First-principles data

We ran HSE06 on trigonal Si4BC4S (P3m1, trigonal) and found that its computed band-gap energy is 2.69 eV.

We ran HSE06 on monoclinic SnSi2O5 (C2/c, monoclinic) and found that its computed band-gap energy is 4.58 eV.

We ran HSE06 on trigonal La2Mg3Bi4 (P-3m1, trigonal) and found that its computed band-gap energy is 0.53 eV.

We ran r2SCANh on tetragonal Pb2HfTiO6 (P4mm, tetragonal) and found that its computed band-gap energy is 2.78 eV.